Calculated properties

Formula & Space group & System & Functional & Remark & Result \\
\hline
Mg₂CdZnO₄ & Cm & (010) surface plane, 6.7 Å film & DFT-HSE06 & - & mean nearest-neighbour (NN) spacing 1.937 angstrom; slab thickness d between the centres of the outermost atoms 5.294 angstrom; min. internuclear distance 1.875 angstrom \\
Zr2Ag3PdSn2 & Pn-3m & - & MACE-MPA-0 (machine-learned potential) & - & bulk modulus B0 113 GPa \\
molybdenum pentafluoride (MoF₅) & C2/c & neutral F vacancy (V(F)) (site 2 of 3), 36-atom cell & PBEsol0 & - & theoretical widest gap in the density of states around EF 2.832 eV; theoretical energy gap between occupied and unoccupied states 1.782 eV; net spin magnetization integrated over the cell 7 Bohr magnetons; maximum local spin moment 1.125 Bohr magnetons \\
BaV₂F₆ & P3̄1m & (112̄0) surface plane, 11.0 Å film & DFT-r2SCAN & not the ground state & E_vac − E_CBM 2.1 eV \\
TiCoNi₂Si₂ & P2₁/m & neutral Ni vacancy (V(Ni)) (4-fold site), 24-atom cell, from the pure elements & DFT-PBEsol & - & defect formation energy 1.8 eV \\
Ti₂Te₅Se & Pm & - & DFT (LDA) & doubtful: it includes the strain energy of another functional's geometry & ΔH_mix relative to TiSe₃ (P21/m) and TiTe₃ (P21/m) -7.049 meV atom⁻¹ \\
FeCuO3 & R-3 & - & LDA+U & not the ground state & maximum local spin moment 3.502 Bohr magnetons \\
InAl2P2As & I-4m2 & (100) surface, 4.0 Å film & BEEF-vdW & - & E_vac − E_CBM 3.7 eV \\
AgCu & P4/mmm & (110) surface plane, 6.1 Å film & DFT-HSE06 & doubtful: it includes the strain energy of another functional's geometry & surface energy 1.0 J/m^2 \\
Fe₂CoPt₃ & P2/m & - & DFT-r2SCAN & - & magnetization M 1.6 μ_B/atom \\
NbMo2Pt & Ama2 & (110) surface, 10.2 Å film & MS1 & doubtful: it includes the strain energy of another functional's geometry & surface energy 2.7 J/m^2 \\
W₃ReS₄Se₄ & Pmm2 & Te at the Se position (Te(Se)) (site 2 of 2), 1 in 8 & rVV10 & - & D(E) averaged from about 0.4 eV below to about 0.4 eV above EF 0.250 states/eV per atom; near-EF spin polarization 3.99 %; net spin magnetization integrated over the cell 0.467 Bohr magnetons; maximum local spin moment 0.169 Bohr magnetons \\
CaIr₄Si₂ & P4₂/mnm & - & DFT-PBEsol & - & C33 379.0 GPa; C44 81.44 GPa; Poisson's ratio (Hill) 0.325; polycrystalline longitudinal elastic wave velocity vl 5.051 km/s; S-wave velocity of the polycrystalline material 2.573 km/s; Debye temperature (elastic) 344.1 K \\
Zr₃PdCu₂Al₃ & P31m & neutral Zr antisite on the Al site (Zr(Al)), 27-atom cell, from the pure elements & DFT-PBEsol & - & defect formation energy 2.0 eV \\
ZrCuAl & P-62m & (10-10) surface, 11.3 Å film & PET-OMat-S (machine-learned potential) & - & surface energy 1.9 J/m^2 \\
Hf₂Nb₃TiC₆ & C2/m & (100) surface plane, 4.8 Å film & BEEF-vdW & - & theoretical E_gap 0.0 eV \\
TiAg₂ & P6/mmm & - & PET-OMAD-S (machine-learned potential) & - & lowest q = 0 optical phonon frequency ν_opt (minus sign if imaginary) 22.66 cm-1 \\
CaMg₅P₄ & P3̄m1 & - & PET-MAD-S 1.6+D3(BJ) (machine-learned potential) & - & lowest q = 0 optical phonon frequency ν_opt (minus sign if imaginary) 94.52 cm-1 \\
Te₂As₂Se & - & neutral Te antisite on the Se site (Te(Se)) in a sheet, 60-atom cell, from the pure elements & DFT-r2SCAN & - & defect formation energy 0.4 eV \\
CsRbCdPb & Ama2 & - & DFT-HSE06 & - & density 4.783 g/cm³; mean nearest-neighbour (NN) spacing 3.437 angstrom; a-axis length 7.022 angstrom; unit-cell parameter b 8.929 angstrom; lattice constant c 11.92 angstrom; average nearest-neighbor distance around Cs (CN = 15) 4.330 angstrom \\
Sc₂NbSi₂ & P4/mbm & Hf at the Sc position (Hf(Sc)), 1 in 12 & DFT-r2SCAN & - & substitutional energy -0.4 eV \\
L12 MnPd₃ & - & (111) surface plane, 8.9 Å film & HISS & doubtful: it includes the strain energy of another functional's geometry & surface energy 1.2 J/m^2 \\
Sn₃Si₂ & Imma & neutral Si vacancy (V(Si)) (site 1 of 2), 30-atom cell & r2SCAN+rVV10 & doubtful: a label or description may not fit the structure that was computed & D(E) averaged from about 0.4 eV below to about 0.4 eV above EF 0.209 states/eV per atom \\
InGa₂Al₂N₅ & Imm2 & neutral In antisite on the Al site (In(Al)), 30-atom cell & DD-r2SCANH & - & theoretical widest gap in the density of states around EF 3.420 eV; theoretical energy gap between occupied and unoccupied states 3.420 eV \\
Hf₂Se₃Te & Pm & Cl at the Se position (Cl(Se)) (site 2 of 3), 1 in 12 & rVV10 & - & substitutional energy -0.7 eV \\
Cr2Ru & Fd-3m & neutral Cr-on-Ru antisite, 24-atom cell & DFT-PBEsol & - & D(E) averaged from about 0.4 eV below to about 0.4 eV above EF 0.943 states/eV per atom \\
In₅Al₂NP₆ & P1 & - & DFT-r2SCAN & - & a-axis length 3.992 angstrom; unit-cell parameter b 8.879 angstrom; lattice constant c 9.815 angstrom \\
cesium ozonide (CsO₃) & P2₁/c & (010) surface plane, 9.0 Å film & SOGGA & doubtful: the cell's symmetry or starting geometry may have kept it from a lower structure & theoretical E_gap 0.0 eV \\
ZrS2IBr & P-1 & sheet, 2 layers & rev-vdW-DF2 & - & E_vac − E_CBM 4.8 eV \\
Ta₃Au & P4/mmm & (110) surface plane, 4.8 Å film & DFT-r2SCAN & - & surface energy 2.2 J/m^2 \\
BaLaAu₂Sn₂ & P3̄m1 & (112̄0) surface plane, 9.6 Å film & DFT-PBEsol & - & D(E) averaged from about 0.2 eV below to about 0.2 eV above EF 0.666 states/eV per atom \\
Hf2PtS3Se3 & Cm & sheet, 1 layer & HSE06+D3 & - & theoretical minimum direct band gap 1.667 eV \\